| compound | system | functional | minimum Ti–N bond length [Å] | longest Ti–N bond [Å] | bond length between surface Ti and adsorbate O [Å] |
|---|---|---|---|---|---|
| bare TiN(100) | surface Ti atom (bonded to 5 N, and to O of the adsorbate; 0.1 Å below the adsorbate-free surface's top heavy atom; one of 3 alike) beside intact adsorbed tricarbonyl(1,3-cyclohexadiene)ruthenium, coverage 0.86 per nm² | r2SCAN+rVV10 | 2.03 | 2.12 | 2.45 |